SrMg<sub>2</sub>Sn<sub>2</sub> (P4/nmm), (100) face, slab thickness = 4.7 Å by MS-PBEl (remark: doubtful: it includes the strain energy of another functional's geometry) → surface energy 0.6 J m-2
YHfP<sub>2</sub> (R-3m), (11-20) face, slab thickness = 7.6 Å by mBEEF (remark: doubtful: it includes the strain energy of another functional's geometry) → surface energy 1.5 J m-2